{"formula": "As₂Cu₂Hf", "sg": "P3̄m1, trigonal", "xc": "LAK", "density of states within about 0.2 eV of the Fermi level [states/eV per atom]": 0.116}